crystal, space group, case, method, remark, result
monoclinic NiAg2Cu3, "P2/m, No. 10", -, DFT (r2SCAN), -, a 4.454 angstrom; lattice parameter b 2.737 angstrom; cell parameter along the c axis 6.553 angstrom; mass density 9.741 g/cm3; mean nearest-neighbor separation 2.527 angstrom; conventional unit-cell parameter β 96.99 °
cubic Pt3Rh, "Pm-3m, No. 221", -, MS0, -, calculated band gap 0.0 eV
tetragonal ordered Cs0.5K0.5MgSb0.25As0.75, "I4mm, No. 107", -0.75% (001) biaxial strain, DFT (PBEsol), -, strain energy per atom 0.548 meV/atom; average in-plane stress (tensile positive) -0.393 GPa
cubic CoPdAs, "F-43m, No. 216", -, PET-OMat-S (machine-learned potential), -, atomic volume 15 A^3/atom
monoclinic Au2CdGeS3Te, "Cm, No. 8", -, DFT (r2SCAN), -, atomic volume 25 A^3/atom
trigonal YAgTe2, "P-3m1, No. 164", -, DFT (r2SCAN), without LO-TO splitting, top zone-centre optical mode 179 cm^-1
Ti2WAl3, Cmmm, -, rev-vdW-DF2, -, DOS within ~0.2 eV of E_F 0.677 states/eV per atom
rhombohedral CoWF6, "R-3, No. 148", -, DFT (PBEsol), without LO-TO splitting, top zone-centre optical mode 578 cm^-1